Computed values

Within PBEsol, substitutional zinc on the gallium site in cubic Zr6AuGa (space group Pm-3) (sublattice concentration 1/4) is found to have a substitution energy E_sub of 0.95 eV.

Within PBEsol, P substituting for Se in RbNa2TaSe4 (space group I-42m) (1 in 16) is found to have a M_tot per cell of 1 Bohr magnetons and a highest spin magnetic moment among all atomic sites of 0.313 Bohr magnetons.

triclinic Na4NiTeO6 (space group P-1) was studied in PBEsol, where its highest spin magnetic moment among all atomic sites equals 1.544 Bohr magnetons.

CaMgZnGe2 (space group F222) was studied in PET-OMAD-S (machine-learned potential), where its atomic volume equals 20.1 Å³ per atom.

Within r²SCAN, the neutral oxygen self-interstitial in monoclinic GdSiO (space group C2/m) (24-atom cell, chemical potentials of the pure elements) is found to have a ΔE_f of -4.42 eV.

Within optPBE-vdW, hexagonal YScCS (space group P6_3mc) is found to have an electronic DOS in a window of about ±0.2 eV centered on the Fermi energy of 0.035 states/eV per atom.

Within r²SCAN, substitutional tungsten on the germanium site in orthorhombic GeCu2O4 (space group Fddd) (sublattice concentration 1/4) is found to have a substitution energy E_sub of -1.00 eV.

monoclinic SrGeN2 (space group P2_1/c) was studied in DD-r²SCANH, where its computed largest E_g near the Fermi energy equals 4.657 eV and its computed gap between the highest occupied and lowest unoccupied levels equals 4.657 eV.

Within r²SCAN, substitutional chlorine on the oxygen site (next to 4 Ca) in tetragonal Ca2Ru2O7 (space group I4_1/amd) (sublattice concentration 1/28) is found to have an a-axis lattice constant of 7.245 Å, a c of 10.29 Å, an average nearest-neighbor distance at the 4-coordinate dopant site of 2.509 Å and a ΔV/V (per-atom volumes) of 2.900 %.

Within r²SCAN, monoclinic Y2RhSn (space group P2_1/m) is found to have an a-axis lattice constant of 6.249 Å, a unit-cell edge length b of 3.903 Å, a c of 8.701 Å, a D_calc of 6.658 g/cm3, a mean nearest-neighbor separation of 2.797 Å and a conventional unit cell angle β of 110.1 °.

A neutral tellurium antisite on the silver site (site 1 of 2) in trigonal AgSbTe2 (space group P-3m1) (36-atom cell, chemical potentials of the pure elements) was studied in HSE06 (remark: doubtful: it includes the strain energy of another functional's geometry), where its ΔE_f equals -0.06 eV.

Na3AuCo4O8 (space group Imm2) was studied in HSE06, where its D_calc equals 6.481 g/cm3, its mean nearest-neighbor separation equals 1.977 Å, its a-axis lattice constant equals 2.875 Å, its unit-cell edge length b equals 22.54 Å, its c equals 4.978 Å and its average nearest-neighbor distance around Au (CN = 2) equals 2.032 Å.

Substitutional boron on the carbon site (next to 3 Mo and 3 Ti) in trigonal TiMo3C2N2 (space group P3m1) (sublattice concentration 1/8) was studied in r²SCAN, where its a-axis lattice constant equals 2.900 Å, its c equals 11.29 Å, its average nearest-neighbor distance at the 6-coordinate dopant site equals 2.217 Å and its ΔV/V (per-atom volumes) equals 0.895 %.

Within r²SCAN, the neutral copper vacancy in hexagonal Ta4Cu3 (space group P6/mmm) (supercell size: 28 atoms) is found to have an electronic DOS in a window of about ±0.4 eV centered on the Fermi energy of 0.799 states/eV per atom.

Within LAK, Ru substituting for Rh in RhCo3Al4 (space group P4/mmm) (1 in 4) (remark: doubtful: it includes the strain energy of another functional's geometry) is found to have a substitution energy E_sub of 0.38 eV.

Al3GaSb4O16 (space group C2) was studied in HSE06 (remark: doubtful: it includes the strain energy of another functional's geometry), where its mixing energy relative to GaSbO4 and AlSbO4 in the Pnc2 structure equals 1.434 meV atom⁻¹.